{"formula": "Ruddlesden-Popper form of Ba2HfO4", "case": "film orientation: (001), biaxial strain: +2%, space group: P42/ncm, axes: ideal Ruddlesden-Popper cell with a ≤ b", "xc": "DFT (LDA)", "remark": "the same calculation in r2SCAN+rVV10 missed its lab check; functionals give different space groups; r2SCAN+rVV10 missed a lab check of how strain shifts anatase's soft mode", "ω_soft (E ∥ a) [1/cm]": 90, "soft phonon frequency for polarization along b [1/cm]": 90, "ω_soft (E ∥ c) [1/cm]": 145, "soft-mode fraction of the ionic dielectric tensor component ε_ion,aa": 0.65, "Δε_soft/ε_ion along b": 0.65, "proportion of the ionic dielectric response along c arising from the soft phonon": 0.36}
{"formula": "coherent rutile TiO2/SnO2 multilayer with periodic (110) stacking", "case": "layers alternately 2 and 1 cation planes thick, unstressed P2/m cell, parent rutile coordinate system with a ≤ b", "xc": "DFT (LDA)", "remark": "the same calculation in r2SCAN+rVV10 missed its lab check; the rutile cell can't hold a distortion that may lower it; undoped rutile TiO2 comes out much too soft", "ω_soft (E ∥ a) [1/cm]": 202, "soft phonon frequency for polarization along b [1/cm]": 202, "ω_soft (E ∥ c) [1/cm]": 43, "soft-mode fraction of the ionic dielectric tensor component ε_ion,aa": 0.35, "Δε_soft/ε_ion along b": 0.42, "proportion of the ionic dielectric response along c arising from the soft phonon": 0.83}
{"formula": "TiO2:Al,F (rutile, 1 Al_Ti + 1 F_O in 8 f.u.)", "case": "(110) film at a biaxial strain of +2%, lowest-energy atomic arrangement found, space group P1, ideal rutile basis with a ≤ b", "xc": "r2SCAN+rVV10", "remark": "this method missed its lab check; the cell is polar, so this may be a frozen ferroelectric's response; r2SCAN+rVV10 missed a lab check of how strain shifts anatase's soft mode; undoped rutile TiO2 comes out much too soft", "ω_soft (E ∥ a) [1/cm]": 64, "soft phonon frequency for polarization along b [1/cm]": 64, "ω_soft (E ∥ c) [1/cm]": 64, "soft-mode fraction of the ionic dielectric tensor component ε_ion,aa": 0.22, "Δε_soft/ε_ion along b": 0.13, "proportion of the ionic dielectric response along c arising from the soft phonon": 0.47}
{"formula": "perovskite SrTiO3:Ba (3 Ba_Sr per 4 f.u.)", "case": "lowest arrangement found, (001) film at +1% biaxial strain, space group Pmm2, pseudocubic axes a ≤ b", "xc": "DFT (PBEsol)", "remark": "the same calculation in r2SCAN+rVV10 missed its lab check; for one orientation of the dopants; the cell is polar, so this may be a frozen ferroelectric's response; r2SCAN+rVV10 missed a lab check of how strain shifts anatase's soft mode; omits the quantum motion that keeps real SrTiO3 non-polar", "ω_soft (E ∥ a) [1/cm]": 152, "soft phonon frequency for polarization along b [1/cm]": 152, "ω_soft (E ∥ c) [1/cm]": 77, "soft-mode fraction of the ionic dielectric tensor component ε_ion,aa": 0.18, "Δε_soft/ε_ion along b": 0.18, "proportion of the ionic dielectric response along c arising from the soft phonon": 0.95}
{"formula": "anatase-structured TiO2", "case": "(101) film coherently strained by -2% in plane, C2/m, crystal frame of undistorted anatase", "xc": "DFT (LDA)", "remark": "the same calculation in r2SCAN+rVV10 missed its lab check; r2SCAN+rVV10 missed a lab check of how strain shifts anatase's soft mode", "ω_soft (E ∥ a) [1/cm]": 214, "soft phonon frequency for polarization along b [1/cm]": 274, "ω_soft (E ∥ c) [1/cm]": 362, "soft-mode fraction of the ionic dielectric tensor component ε_ion,aa": 0.80, "Δε_soft/ε_ion along b": 0.61, "proportion of the ionic dielectric response along c arising from the soft phonon": 0.96}
{"formula": "anatase TiO2 with 2 Al for Ti and 1 O vacancy in 8 formula units", "case": "lowest arrangement found, (001) film at 0% biaxial strain, space group P-1, the ideal anatase cell's axes a ≤ b", "xc": "DFT (PBEsol)", "remark": "the same calculation in r2SCAN+rVV10 missed its lab check; the anatase cell is partly reconstructed; r2SCAN+rVV10 missed a lab check of how strain shifts anatase's soft mode", "ω_soft (E ∥ a) [1/cm]": 355, "soft phonon frequency for polarization along b [1/cm]": 66, "ω_soft (E ∥ c) [1/cm]": 66, "soft-mode fraction of the ionic dielectric tensor component ε_ion,aa": 0.11, "Δε_soft/ε_ion along b": 0.19, "proportion of the ionic dielectric response along c arising from the soft phonon": 0.14}
{"formula": "TiO2 (anatase, 8 f.u. cell, 3 Si in place of Ti)", "case": "one SQS realization, zero-stress geometry, s.g. P2, axes in the parent anatase setting with a ≤ b", "xc": "r2SCAN+rVV10", "remark": "this method missed its lab check", "ω_soft (E ∥ a) [1/cm]": 325, "soft phonon frequency for polarization along b [1/cm]": 325, "ω_soft (E ∥ c) [1/cm]": 431, "soft-mode fraction of the ionic dielectric tensor component ε_ion,aa": 0.12, "Δε_soft/ε_ion along b": 0.12, "proportion of the ionic dielectric response along c arising from the soft phonon": 0.38}
{"formula": "Al-doped anatase TiO2 with 2 Al substituting for Ti and 1 oxygen vacancy per 16 formula units", "case": "minimum-energy configuration among those examined, no residual stress, sp. gr. P2/m, anatase parent-cell axes (a ≤ b)", "xc": "DFT (PBEsol)", "remark": "the same calculation in r2SCAN+rVV10 missed its lab check", "ω_soft (E ∥ a) [1/cm]": 198, "soft phonon frequency for polarization along b [1/cm]": 144, "ω_soft (E ∥ c) [1/cm]": 311, "soft-mode fraction of the ionic dielectric tensor component ε_ion,aa": 0.12, "Δε_soft/ε_ion along b": 0.12, "proportion of the ionic dielectric response along c arising from the soft phonon": 0.17}
{"formula": "Sr4Ti3O10 in the Ruddlesden-Popper structure with lanthanum on strontium sites and aluminum on titanium sites (1 La and 1 Al in 2 formula units)", "case": "lowest arrangement found, stress-free, space group C2, the ideal Ruddlesden-Popper cell's axes a ≤ b", "xc": "DFT (PBEsol)", "remark": "the same calculation in r2SCAN+rVV10 missed its lab check; the soft mode is very sensitive to the pseudopotentials; its symmetry isn't settled", "ω_soft (E ∥ a) [1/cm]": 22, "soft phonon frequency for polarization along b [1/cm]": 22, "ω_soft (E ∥ c) [1/cm]": 189, "soft-mode fraction of the ionic dielectric tensor component ε_ion,aa": 0.68, "Δε_soft/ε_ion along b": 0.12, "proportion of the ionic dielectric response along c arising from the soft phonon": 0.19}
{"formula": "TiO2:Nd,F (rutile, 1 Nd_Ti + 1 F_O in 8 f.u.)", "case": "most stable ordering identified (P1), optimized at zero stress, undistorted rutile axes labeled so that a ≤ b", "xc": "DFT (LDA)", "remark": "the same calculation in r2SCAN+rVV10 missed its lab check; the rutile cell is partly reconstructed; the cell is polar, so this may be a frozen ferroelectric's response; undoped rutile TiO2 comes out much too soft", "ω_soft (E ∥ a) [1/cm]": 226, "soft phonon frequency for polarization along b [1/cm]": 226, "ω_soft (E ∥ c) [1/cm]": 121, "soft-mode fraction of the ionic dielectric tensor component ε_ion,aa": 0.17, "Δε_soft/ε_ion along b": 0.18, "proportion of the ionic dielectric response along c arising from the soft phonon": 0.11}
{"formula": "In-doped anatase TiO2 with 2 In substituting for Ti and 1 oxygen vacancy per 12 formula units", "case": "space group P1, fully optimized lattice, most stable atomic arrangement found, axes referred to ideal anatase with a ≤ b", "xc": "DFT (LDA)", "remark": "the same calculation in r2SCAN+rVV10 missed its lab check", "ω_soft (E ∥ a) [1/cm]": 262, "soft phonon frequency for polarization along b [1/cm]": 89, "ω_soft (E ∥ c) [1/cm]": 374, "soft-mode fraction of the ionic dielectric tensor component ε_ion,aa": 0.12, "Δε_soft/ε_ion along b": 0.12, "proportion of the ionic dielectric response along c arising from the soft phonon": 0.11}
{"formula": "(La, Al) co-substituted perovskite SrTiO3 (1 La on Sr sites and 1 Al on Ti sites per 4 formula units)", "case": "lowest-energy configuration found, (001) film under +2% biaxial strain, space group P1, pseudocubic axes with a ≤ b", "xc": "DFT (PBEsol)", "remark": "the same calculation in r2SCAN+rVV10 missed its lab check; functionals disagree on how polar it is; for one orientation of the dopants; the cell is polar, so this may be a frozen ferroelectric's response; r2SCAN+rVV10 missed a lab check of how strain shifts anatase's soft mode; omits the quantum motion that keeps real SrTiO3 non-polar", "ω_soft (E ∥ a) [1/cm]": 88, "soft phonon frequency for polarization along b [1/cm]": 43, "ω_soft (E ∥ c) [1/cm]": 132, "soft-mode fraction of the ionic dielectric tensor component ε_ion,aa": 0.18, "Δε_soft/ε_ion along b": 0.27, "proportion of the ionic dielectric response along c arising from the soft phonon": 0.12}
{"formula": "Ruddlesden-Popper form of Ba2SnO4", "case": "I4/mmm space group, no applied stress, a ≤ b in the frame of the ideal RP cell", "xc": "DFT (PBEsol)", "remark": "the same calculation in r2SCAN+rVV10 missed its lab check", "ω_soft (E ∥ a) [1/cm]": 113, "soft phonon frequency for polarization along b [1/cm]": 113, "ω_soft (E ∥ c) [1/cm]": 155, "soft-mode fraction of the ionic dielectric tensor component ε_ion,aa": 0.55, "Δε_soft/ε_ion along b": 0.55, "proportion of the ionic dielectric response along c arising from the soft phonon": 0.55}
{"formula": "rutile-type TiO2 with 1 Al and 1 V substituted on the Ti sublattice per 16-formula-unit cell", "case": "lowest-energy configuration found, relaxed to zero stress, space group Cm, parent rutile axes with a ≤ b", "xc": "r2SCAN+rVV10", "remark": "this method missed its lab check; the cell is polar, so this may be a frozen ferroelectric's response; undoped rutile TiO2 comes out much too soft", "ω_soft (E ∥ a) [1/cm]": 85, "soft phonon frequency for polarization along b [1/cm]": 85, "ω_soft (E ∥ c) [1/cm]": 84, "soft-mode fraction of the ionic dielectric tensor component ε_ion,aa": 0.37, "Δε_soft/ε_ion along b": 0.37, "proportion of the ionic dielectric response along c arising from the soft phonon": 0.26}
{"formula": "perovskite SrTiO3 with 4 Ba for Sr in 8 formula units", "case": "one quasi-random cell, (001) film at 0% biaxial strain, space group Cc, pseudocubic axes a ≤ b", "xc": "r2SCAN+rVV10", "remark": "this method missed its lab check; for one orientation of the dopants; the cell is polar, so this may be a frozen ferroelectric's response; r2SCAN+rVV10 missed a lab check of how strain shifts anatase's soft mode; omits the quantum motion that keeps real SrTiO3 non-polar", "ω_soft (E ∥ a) [1/cm]": 140, "soft phonon frequency for polarization along b [1/cm]": 140, "ω_soft (E ∥ c) [1/cm]": 102, "soft-mode fraction of the ionic dielectric tensor component ε_ion,aa": 0.35, "Δε_soft/ε_ion along b": 0.35, "proportion of the ionic dielectric response along c arising from the soft phonon": 0.14}
{"formula": "Ruddlesden-Popper form of Sr4Hf3O10", "case": "P21/c space group, no applied stress, a ≤ b in the frame of the ideal RP cell", "xc": "r2SCAN+rVV10", "remark": "this method missed its lab check; the Ruddlesden-Popper cell can't hold tilts that may lower it", "ω_soft (E ∥ a) [1/cm]": 242, "soft phonon frequency for polarization along b [1/cm]": 242, "ω_soft (E ∥ c) [1/cm]": 147, "soft-mode fraction of the ionic dielectric tensor component ε_ion,aa": 0.10, "Δε_soft/ε_ion along b": 0.10, "proportion of the ionic dielectric response along c arising from the soft phonon": 0.17}
{"formula": "perovskite phase of BaZrO3", "case": "(110) film at -2% biaxial strain, space group Imma, pseudocubic axes a ≤ b", "xc": "r2SCAN+rVV10", "remark": "this method missed its lab check; r2SCAN+rVV10 missed a lab check of how strain shifts anatase's soft mode", "ω_soft (E ∥ a) [1/cm]": 130, "soft phonon frequency for polarization along b [1/cm]": 130, "ω_soft (E ∥ c) [1/cm]": 133, "soft-mode fraction of the ionic dielectric tensor component ε_ion,aa": 0.18, "Δε_soft/ε_ion along b": 0.15, "proportion of the ionic dielectric response along c arising from the soft phonon": 0.36}
{"formula": "perovskite phase of SrHfO3", "case": "I4/mcm film in (001) orientation, strained -3% along both in-plane directions, a ≤ b in the pseudocubic basis", "xc": "DFT (PBEsol)", "remark": "the same calculation in r2SCAN+rVV10 missed its lab check; its symmetry isn't settled; r2SCAN+rVV10 missed a lab check of how strain shifts anatase's soft mode", "ω_soft (E ∥ a) [1/cm]": 125, "soft phonon frequency for polarization along b [1/cm]": 125, "ω_soft (E ∥ c) [1/cm]": 201, "soft-mode fraction of the ionic dielectric tensor component ε_ion,aa": 0.33, "Δε_soft/ε_ion along b": 0.33, "proportion of the ionic dielectric response along c arising from the soft phonon": 0.93}
{"formula": "anatase cell of 16 TiO2 units with nitrogen replacing 1 of the oxygen atoms and 1 H in the interstices", "case": "stress-free Pm cell, most stable ordering found, in the frame of the ideal anatase cell with a ≤ b", "xc": "DFT (PBEsol)", "remark": "the same calculation in r2SCAN+rVV10 missed its lab check", "ω_soft (E ∥ a) [1/cm]": 232, "soft phonon frequency for polarization along b [1/cm]": 233, "ω_soft (E ∥ c) [1/cm]": 324, "soft-mode fraction of the ionic dielectric tensor component ε_ion,aa": 0.31, "Δε_soft/ε_ion along b": 0.62, "proportion of the ionic dielectric response along c arising from the soft phonon": 0.90}
{"formula": "MgO:Be (rock salt, 1 Be_Mg in 16 f.u.)", "case": "(111) film clamped to the lattice of VN, space group Cm, pseudocubic axes a ≤ b ≤ c", "xc": "DFT (LDA)", "remark": "the same calculation in r2SCAN+rVV10 missed its lab check; r2SCAN+rVV10 missed a lab check of how strain shifts anatase's soft mode", "ω_soft (E ∥ a) [1/cm]": 418, "soft phonon frequency for polarization along b [1/cm]": 418, "ω_soft (E ∥ c) [1/cm]": 389, "soft-mode fraction of the ionic dielectric tensor component ε_ion,aa": 0.10, "Δε_soft/ε_ion along b": 0.10, "proportion of the ionic dielectric response along c arising from the soft phonon": 0.16}
{"formula": "Sc/Sb co-substituted anatase TiO2 with 2 Sc and 2 Sb on the Ti sublattice per 8 f.u.", "case": "space group P2221, fully optimized lattice, most stable atomic arrangement found, axes referred to ideal anatase with a ≤ b", "xc": "DFT (PBEsol)", "remark": "the same calculation in r2SCAN+rVV10 missed its lab check", "ω_soft (E ∥ a) [1/cm]": 280, "soft phonon frequency for polarization along b [1/cm]": 280, "ω_soft (E ∥ c) [1/cm]": 187, "soft-mode fraction of the ionic dielectric tensor component ε_ion,aa": 0.19, "Δε_soft/ε_ion along b": 0.19, "proportion of the ionic dielectric response along c arising from the soft phonon": 0.10}
{"formula": "perovskite phase of GdScO3", "case": "P21/m film in (001) orientation, strained +1% along both in-plane directions, a ≤ b in the pseudocubic basis", "xc": "r2SCAN+rVV10", "remark": "this method missed its lab check; r2SCAN+rVV10 missed a lab check of how strain shifts anatase's soft mode", "ω_soft (E ∥ a) [1/cm]": 170, "soft phonon frequency for polarization along b [1/cm]": 126, "ω_soft (E ∥ c) [1/cm]": 170, "soft-mode fraction of the ionic dielectric tensor component ε_ion,aa": 0.29, "Δε_soft/ε_ion along b": 0.58, "proportion of the ionic dielectric response along c arising from the soft phonon": 0.24}
{"formula": "perovskite LaAlO3", "case": "(111) film at +2% biaxial strain, space group R-3c, pseudocubic axes a ≤ b ≤ c", "xc": "DFT (LDA)", "remark": "the same calculation in r2SCAN+rVV10 missed its lab check; r2SCAN+rVV10 missed a lab check of how strain shifts anatase's soft mode", "ω_soft (E ∥ a) [1/cm]": 172, "soft phonon frequency for polarization along b [1/cm]": 172, "ω_soft (E ∥ c) [1/cm]": 172, "soft-mode fraction of the ionic dielectric tensor component ε_ion,aa": 0.28, "Δε_soft/ε_ion along b": 0.28, "proportion of the ionic dielectric response along c arising from the soft phonon": 0.29}
{"formula": "rutile TiO2 supercell (8 formula units) containing 1 oxygen vacancy and 1 Mg substituting for Ti", "case": "epitaxial (001) film at a biaxial strain of -2%, most stable of the arrangements tested, Cm phase, in the ideal rutile frame with a ≤ b", "xc": "r2SCAN+rVV10", "remark": "this method missed its lab check; the cell is polar, so this may be a frozen ferroelectric's response; r2SCAN+rVV10 missed a lab check of how strain shifts anatase's soft mode; undoped rutile TiO2 comes out much too soft", "ω_soft (E ∥ a) [1/cm]": 53, "soft phonon frequency for polarization along b [1/cm]": 53, "ω_soft (E ∥ c) [1/cm]": 121, "soft-mode fraction of the ionic dielectric tensor component ε_ion,aa": 0.10, "Δε_soft/ε_ion along b": 0.10, "proportion of the ionic dielectric response along c arising from the soft phonon": 0.30}
{"formula": "perovskite SrHfO3 with 1 Mg for Hf and 2 Nb for Hf in 8 formula units", "case": "lowest arrangement found, stress-free, space group P-1, pseudocubic axes a ≤ b ≤ c", "xc": "r2SCAN+rVV10", "remark": "this method missed its lab check", "ω_soft (E ∥ a) [1/cm]": 184, "soft phonon frequency for polarization along b [1/cm]": 84, "ω_soft (E ∥ c) [1/cm]": 160, "soft-mode fraction of the ionic dielectric tensor component ε_ion,aa": 0.14, "Δε_soft/ε_ion along b": 0.11, "proportion of the ionic dielectric response along c arising from the soft phonon": 0.23}
{"formula": "perovskite SrHfO3 with 1 Sc for Hf and 1 Ta for Hf in 8 formula units", "case": "lowest arrangement found, stress-free, space group P-1, pseudocubic axes a ≤ b ≤ c", "xc": "DFT (LDA)", "remark": "the same calculation in r2SCAN+rVV10 missed its lab check", "ω_soft (E ∥ a) [1/cm]": 135, "soft phonon frequency for polarization along b [1/cm]": 144, "ω_soft (E ∥ c) [1/cm]": 197, "soft-mode fraction of the ionic dielectric tensor component ε_ion,aa": 0.21, "Δε_soft/ε_ion along b": 0.14, "proportion of the ionic dielectric response along c arising from the soft phonon": 0.12}
{"formula": "perovskite-type SrTiO3 co-doped on the Ti sublattice with 1 Sc and 1 Ta per 4 formula units", "case": "minimum-energy configuration among those sampled, fully optimized, P1 symmetry, a ≤ b ≤ c in pseudocubic notation", "xc": "DFT (PBEsol)", "remark": "the same calculation in r2SCAN+rVV10 missed its lab check; functionals disagree on how polar it is; the cell is polar, so this may be a frozen ferroelectric's response; omits the quantum motion that keeps real SrTiO3 non-polar", "ω_soft (E ∥ a) [1/cm]": 113, "soft phonon frequency for polarization along b [1/cm]": 31, "ω_soft (E ∥ c) [1/cm]": 110, "soft-mode fraction of the ionic dielectric tensor component ε_ion,aa": 0.11, "Δε_soft/ε_ion along b": 0.15, "proportion of the ionic dielectric response along c arising from the soft phonon": 0.33}
{"formula": "rutile TiO2 with 2 Ga for Ti and 1 O vacancy in 8 formula units", "case": "lowest arrangement found, stress-free, space group P1, the ideal rutile cell's axes a ≤ b", "xc": "DFT (PBEsol)", "remark": "the same calculation in r2SCAN+rVV10 missed its lab check; functionals disagree on whether it's polar; the cell is polar, so this may be a frozen ferroelectric's response; undoped rutile TiO2 comes out much too soft", "ω_soft (E ∥ a) [1/cm]": 62, "soft phonon frequency for polarization along b [1/cm]": 62, "ω_soft (E ∥ c) [1/cm]": 135, "soft-mode fraction of the ionic dielectric tensor component ε_ion,aa": 0.17, "Δε_soft/ε_ion along b": 0.35, "proportion of the ionic dielectric response along c arising from the soft phonon": 0.21}
{"formula": "rutile TiO2 with 1 Ga for Ti and 1 interstitial H in 16 formula units", "case": "lowest arrangement found, stress-free, space group P1, the ideal rutile cell's axes a ≤ b", "xc": "DFT (PBEsol)", "remark": "the same calculation in r2SCAN+rVV10 missed its lab check; the rutile cell can't hold a distortion that may lower it; the cell is polar, so this may be a frozen ferroelectric's response; undoped rutile TiO2 comes out much too soft", "ω_soft (E ∥ a) [1/cm]": 61, "soft phonon frequency for polarization along b [1/cm]": 61, "ω_soft (E ∥ c) [1/cm]": 45, "soft-mode fraction of the ionic dielectric tensor component ε_ion,aa": 0.11, "Δε_soft/ε_ion along b": 0.37, "proportion of the ionic dielectric response along c arising from the soft phonon": 0.64}
{"formula": "rutile-structured TiO2 with Ti-site Ge substitution (4 in 8 f.u.)", "case": "space group Cm, single quasi-random configuration, relaxed stress-free cell, referred to ideal rutile axes with a ≤ b", "xc": "r2SCAN+rVV10", "remark": "this method missed its lab check; the cell is polar, so this may be a frozen ferroelectric's response; undoped rutile TiO2 comes out much too soft", "ω_soft (E ∥ a) [1/cm]": 56, "soft phonon frequency for polarization along b [1/cm]": 56, "ω_soft (E ∥ c) [1/cm]": 171, "soft-mode fraction of the ionic dielectric tensor component ε_ion,aa": 0.49, "Δε_soft/ε_ion along b": 0.49, "proportion of the ionic dielectric response along c arising from the soft phonon": 0.16}
{"formula": "perovskite SrTiO3/SrHfO3 (111) superlattice", "case": "cation planes per layer: 1/3, stress: 0, space group: P21/c, axes: pseudocubic, a ≤ b ≤ c", "xc": "DFT (LDA)", "remark": "the same calculation in r2SCAN+rVV10 missed its lab check; omits the quantum motion that keeps real SrTiO3 non-polar", "ω_soft (E ∥ a) [1/cm]": 131, "soft phonon frequency for polarization along b [1/cm]": 184, "ω_soft (E ∥ c) [1/cm]": 184, "soft-mode fraction of the ionic dielectric tensor component ε_ion,aa": 0.18, "Δε_soft/ε_ion along b": 0.14, "proportion of the ionic dielectric response along c arising from the soft phonon": 0.14}
{"formula": "coherent rutile TiO2/GeO2 multilayer with periodic (001) stacking", "case": "repeated bilayer of 3 and 3 cation planes, free of stress, Amm2, ideal rutile basis ordered so that a ≤ b", "xc": "DFT (LDA)", "remark": "the same calculation in r2SCAN+rVV10 missed its lab check; the cell is polar, so this may be a frozen ferroelectric's response; undoped rutile TiO2 comes out much too soft", "ω_soft (E ∥ a) [1/cm]": 119, "soft phonon frequency for polarization along b [1/cm]": 119, "ω_soft (E ∥ c) [1/cm]": 387, "soft-mode fraction of the ionic dielectric tensor component ε_ion,aa": 0.25, "Δε_soft/ε_ion along b": 0.25, "proportion of the ionic dielectric response along c arising from the soft phonon": 0.82}